First-principles data

Compound & Space group & Case & Functional & Remark & Result \\
\hline
I adsorbed on clean Si(100)-p(2×2) with tilted dimers, 8.5 atoms/nm² & - & reaction HI(g) → I(surface) + 1/2 H2(g), surface area of 1.18 nm² per cell & rev-vdW-DF2//r2SCAN+rVV10 & r2SCAN+rVV10 missed its lab check on metals; a rebuilt layer, which a real surface needn't reach & coverage-averaged reaction energy, 0 → this coverage -1.32 eV \\
amorphous InGaZnO4 with 6.9 OH per nm² & - & band of the Si-O stretch of O bonded to Ga and Si (mixed with the Ga-O stretch of O bonded to Ga and Si; one mode per cell) at the reacting site before the step O-H* + O-SiMe2(NMe2)* → (O)2SiMe2* + HNMe2 (earlier: SiMe2(NMe2)2 binds at O-H and loses NMe2 as HNMe2), 1.2 nm² cell & PBEsol & such values missed their lab check in r2SCAN+rVV10; one small patch, and a learned potential made the glass & harmonic frequency 988 cm^-1 \\
amorphous In-Zn-O with In:Zn = 1:2 & - & H atom (neighbours Zn at 1.82 Å (which has 4 O), In at 1.96 Å (5 O); nearest O at 2.61 and 2.70 Å) at interstitial H (charge -1; as H on metal; nearest metals Zn at 1.8 Å, In at 2.0 Å, Zn at 2.8 Å, Zn at 3.0 Å and In at 3.0 Å) & HSE06 on r2SCAN geometries & such values missed their lab check, which had only other elements; a learned potential made the glass; usually not the lowest form at this charge & ²H quadrupolar coupling constant (C_Q) 0.048 MHz; quadrupole asymmetry parameter η 0.14 \\
cubic niobium carbide & Fm-3m & Cl bound to the C vacancy, Cl coordinated by 6 Nb and 12 C, vacancy formation energy included, Cl from HCl releasing H2, removed C referenced to elemental C & r2SCAN & not checked against measurements; the defect's cell may have distorted, which slightly raises its energy & dissolution energy neglecting zero-point vibrations 2.86 eV; ZPE-corrected solution energy 2.87 eV \\
Nb4N3 & I4/mmm & Mn on Nb's site, the lowest of the inequivalent sites, rich limits set by the pure elements or spontaneous vacancies, ignoring other compounds & optB86b-vdW on r2SCAN geometries & not checked against measurements & solution energy of Mn under Nb-rich conditions, relative to bulk Mn 1.82 eV; solution energy of Mn under N-rich conditions, relative to bulk Mn -0.19 eV \\
amorphous Ga2O3 & - & O atom (bonded to 3 Ga at 1.80 to 2.10 Å), defect-free, quenched sample 6 & r2SCAN with semicore states & such values missed their lab check; a learned potential made the glass & ¹⁷O NMR quadrupolar coupling parameter C_Q 4.96 MHz \\
rhombohedral Bi3SbTe6 & R-3m & Ta interstitial, alloy with an ordered atomic arrangement & r2SCAN+rVV10 with HSE06 band edges & a lower state may be missing; spin-orbit coupling matters here, and is left out; less sure for a partly filled d or f shell; a charge may not be stable; an unsure finite-size correction; this method missed its lab check & (+5/+3) defect level above the top of the valence band 0.18 eV; (+5/+3) defect level below the bottom of the conduction band 0.51 eV \\
polar orthorhombic hafnium oxide & Pca21 & complex of Mg at the Hf position and C at the O position, charge +4, at a 4-fold site of O, C1 symmetry, atom: the defect's C, with 3 O, 1 Mg and 1 Hf as neighbours & r2SCAN & - & on-site force constant along the stiffest axis (all other atoms fixed) 72.5 eV/Å²; intermediate principal value of the onsite force-constant tensor Φii (all other atoms clamped) 62.9 eV/Å²; minimum principal value of the onsite force-constant tensor Φii (all other atoms clamped) 26.4 eV/Å² \\